Ni2HfZrS6 in #164
functional: r2SCAN+rVV10
E_f: -1.2 eV/atom

HfRuTaO7 in Immm
functional: r2SCAN+rVV10
volume per atom: 13 A^3/atom

Sc2Fe3Si in #194, (20-23) slab
functional: DFT-PBEsol
surface energy γ: 2.4 J/m²

SiB2O5 in Pbam
functional: DFT-HSE06
computed minimum direct band gap: 8.40 eV

MgRu in #5
functional: DFT-r2SCAN
magnetic moment per atom: 0.0 μB per atom

Sr3La2As4 in #4
functional: DFT-r2SCAN
magnetic moment per atom: 0.0 μB per atom

InGaGe2Te in #160
functional: r2SCAN+rVV10
E_f: 0.0 eV/atom

Fe3CoAl4 in P1
functional: r2SCAN+DMFT at 600 K with a fixed double counting
magnetic-ion character at the poorer band edge in DMFT, set to 0 if gapless or if a wide band determines the gap: 0.00 %

TaFe2As3 in #11
functional: r2SCAN+rVV10
magnetic moment per atom: 0.0 μB per atom

AlVO(BO3) in #62
functional: r2SCAN+U
elastic shear modulus: 93 GPa
Young's modulus E: 240 GPa

Hf(CO3)2 in P21/c
functional: r2SCAN+rVV10
density ρ: 4.60 g cm⁻³
energy relative to competing phases: 16 meV per atom
cohesive energy: 6.55 eV/atom

Fe6GaAl5 in Cmmm, (010) surface
functional: DFT-r2SCAN
surface energy γ: 1.8 J/m²